Calculated properties

* rutile GeO2 [P42/mnm], Ag substituting for Ge, 1 in 8: DFT-PBE (remark: doubtful) net spin magnetic moment per cell 0.499 Bohr magnetons, largest on-site spin moment 0.171 Bohr magnetons
* aluminum trichloride (AlCl3) [R-3c], point defect Al(i) (q = 0), 32 atoms per supercell: DFT-PBEsol (remark: doubtful) net spin magnetic moment per cell 0.407 Bohr magnetons, largest on-site spin moment 0.046 Bohr magnetons
* MnFe2Co6Si3 [I4/mmm], neutral Fe-on-Si antisite (site 1 of 2), 24-atom cell: DFT-PBE net spin magnetic moment per cell 35.99 Bohr magnetons, largest on-site spin moment 3.045 Bohr magnetons
* Al2B3N5 [Cm], neutral N vacancy (site 1 of 5), 30-atom cell: DFT-PBEsol (remark: doubtful) net spin magnetic moment per cell 0.395 Bohr magnetons, largest on-site spin moment 0.054 Bohr magnetons
* I1 Li1 O1 Pb1 [C2/m], neutral I self-interstitial, supercell of 24 atoms: LAK net spin magnetic moment per cell 1 Bohr magnetons, largest on-site spin moment 0.300 Bohr magnetons
* chromium rhenium oxide CrReO<sub>4</sub> [P-43m], N on the O site, 3.12% N-doped: optB88-vdW (remark: doubtful: the moment doesn't fit the electron count, so bands are partly filled on this k-mesh) net spin magnetic moment per cell 38.5 Bohr magnetons, largest on-site spin moment 3.882 Bohr magnetons
* Sr5ZrTi4O15 [R-3m], neutral Ti vacancy (site 1 of 2), 25-atom cell: DFT-PBE net spin magnetic moment per cell 4 Bohr magnetons, largest on-site spin moment 0.513 Bohr magnetons
* LaYO<sub>3</sub> (lanthanum yttriate) [Cm], neutral La vacancy, (10-10)-oriented, in-plane biaxial strain of +4.5%, supercell size 30 atoms: DFT-PBE net spin magnetic moment per cell 2.999 Bohr magnetons, largest on-site spin moment 0.383 Bohr magnetons
* CdMnSe2 [Cm], neutral Mn vacancy, 32-atom cell: DFT-PBEsol (remark: doubtful: the moment doesn't fit the electron count, so bands are partly filled on this k-mesh) net spin magnetic moment per cell 4.502 Bohr magnetons, largest on-site spin moment 3.992 Bohr magnetons
* In3GaTe2Se2 [P3m1], Sb substituting for Se (next to 3 Ga), 1 in 8: DFT-HSE06 (remark: doubtful) net spin magnetic moment per cell 0.500 Bohr magnetons, largest on-site spin moment 0.099 Bohr magnetons
* In3GaPAs3 [R3m], neutral In-on-P antisite, 32-atom cell: DFT (LDA) (remark: doubtful: the moment doesn't fit the electron count, so bands are partly filled on this k-mesh) net spin magnetic moment per cell 0.654 Bohr magnetons, largest on-site spin moment 0.161 Bohr magnetons
* ordered ThSi<sub>0.5</sub>Ge<sub>0.5</sub>O<sub>4</sub> [I-4m2], B on the Ge site, on 1 of 4 sublattice sites: r²SCAN+D3(BJ)-ATM net spin magnetic moment per cell 1 Bohr magnetons, largest on-site spin moment 0.172 Bohr magnetons
* Ca2AsCl [P3m1], Cu substituting for Ca (6-fold site), under +1.5% of biaxial strain in the (0001) plane (on the ordered crystal's own axes), 1 in 18: DFT-PBE (remark: doubtful) net spin magnetic moment per cell 1 Bohr magnetons
* cubic indium monoarsenide [F-43m], neutral As self-interstitial, supercell of 32 atoms: DFT-PBEsol (remark: doubtful: the moment doesn't fit the electron count, so bands are partly filled on this k-mesh) net spin magnetic moment per cell 0.852 Bohr magnetons, largest on-site spin moment 0.128 Bohr magnetons
* rubidium tantalum oxide Rb<sub>3</sub>TaO<sub>8</sub> [I-42m], neutral Rb vacancy (12-fold site), supercell of 24 atoms: DFT (LDA) net spin magnetic moment per cell 1 Bohr magnetons, largest on-site spin moment 0.092 Bohr magnetons
* β-trisilicon tetranitride, C on the N site (site 2 of 2), on 1 of 24 sublattice sites: DFT-PBE net spin magnetic moment per cell 1 Bohr magnetons, largest on-site spin moment 0.374 Bohr magnetons